[r2SCAN] orthorhombic ZrOsB₂ (Pnma, #62): shear modulus = 137.7 GPa, Young's modulus = 351 GPa
[r2SCAN+U] SrAcFeReO6 (P4/mmm): shear modulus = 89 GPa, Young's modulus = 229 GPa
[r2SCAN+rVV10] tetragonal Cu₂GaBS₄ (I-42m, #121): shear modulus = 49 GPa, Young's modulus = 127 GPa
[r2SCAN] Cr5CoGa3 (P4/nmm): shear modulus = 82 GPa, Young's modulus = 195 GPa
[r2SCAN] monoclinic CoNi₃Ge₂ (P2₁/m, #11): shear modulus = 69 GPa, Young's modulus = 185 GPa
[r2SCAN+rVV10] rhombohedral NaVSe₂ (R-3m, #166): shear modulus = 31 GPa, Young's modulus = 78 GPa
[r2SCAN] Mn2Co2Al3 (I4/mmm): shear modulus = 108 GPa, Young's modulus = 250 GPa
[r2SCAN] Co3Pd9Te8 (C2): shear modulus = 30 GPa, Young's modulus = 79 GPa
[r2SCAN] triclinic Na₉Li₄Fe₃Zr₃Ti₅O₂₇ (P1, #1): shear modulus = 58 GPa, Young's modulus = 143 GPa
[r2SCAN] VN (R-3m): shear modulus = 258.6 GPa, Young's modulus = 619 GPa; vs measured: VN (Fm-3m): shear modulus 159 GPa (isotropic average); VN (cubic, Fm-3m): Young's modulus 380 GPa (298 K)
[r2SCAN] orthorhombic Li₄Ca₁₈Ni₅Pd₉N₉ (Pmmm, #47): shear modulus = 34 GPa, Young's modulus = 88 GPa
[r2SCAN] trigonal ZrMnAs₂ (P-3m1, #164): shear modulus = 15 GPa, Young's modulus = 43 GPa
[r2SCAN+U] tetragonal Ba₂ZrMoO₆ (I4/mmm, #139): shear modulus = 89 GPa, Young's modulus = 226 GPa
[r2SCAN+rVV10] tetragonal MgAl₂Se₄ (P-42m, #111): shear modulus = 22 GPa, Young's modulus = 57 GPa
[r2SCAN] tetragonal Cu₂MgO₄ (I4₁/amd, #141): shear modulus = 29 GPa, Young's modulus = 79 GPa
[r2SCAN] Mn5Si3-type Cr₅Si₃: shear modulus = 123 GPa, Young's modulus = 293 GPa
[r2SCAN] tetragonal Be₈BC₂N (P4/mmm, #123): shear modulus = 190 GPa, Young's modulus = 427 GPa
[r2SCAN] orthorhombic AgSbS₂ (Pnma, #62): shear modulus = 14 GPa, Young's modulus = 37 GPa
[r2SCAN+rVV10] trigonal BaMg₃Cd₂Bi₄ (P-3m1, #164): shear modulus = 13 GPa, Young's modulus = 35 GPa
[r2SCAN] tetragonal Fe₆H (P-4m2, #115): shear modulus = 62 GPa, Young's modulus = 167 GPa
[r2SCAN+D4] trigonal Hf₂Te (P-3m1, #164): shear modulus = 42 GPa, Young's modulus = 112 GPa
[r2SCAN] Mg2V3S5 (P-3m1): shear modulus = 62 GPa, Young's modulus = 151 GPa
[r2SCAN] AgNbN2 (R-3m): shear modulus = 57 GPa, Young's modulus = 156 GPa
[r2SCAN] orthorhombic ReRu₂OsIr₄ (Amm2, #38): shear modulus = 201 GPa, Young's modulus = 513 GPa